First-principles data

formula & space group & functional & remark & enthalpy of mixing ΔH_mix from the Fm-3m end members LiCl and LiF [meV/atom] \\
\hline
Li4Cl3F & No. 221 & LDA & doubtful: the cell and its end members may not have kept one structure & 123.8 \\